crystal & system & theory & remark & total magnetization for charge state q = +3 [Bohr magnetons] & total magnetization for charge state q = +2 [Bohr magnetons] & total magnetization for charge state q = +1 [Bohr magnetons] & total magnetization for charge state q = 0 [Bohr magnetons] & total magnetization for charge state q = -1 [Bohr magnetons] \\
\hline
m-hafnium dioxide & interstitial N atom (N$_{\mathrm{i}}$) & hybrid DFT (HSE06) & N_i can rearrange into a lower defect & 0 & 1 & 0 & 1 & 0 \\